Simulation summary

S at a vacancy trap on the Si sublattice of orthorhombic Ni2Si (space group Pnma) (S next to 9 Ni) was studied in r²SCAN (remark: not checked against measurements; the small cell strains the interstitial, raising its energy), where its binding energy of interstitial S to the vacancy (positive if they attract, without zero-point energy) equals 4.64 eV and its binding energy of interstitial S to the vacancy (positive if they attract, with zero-point energy) equals 4.65 eV.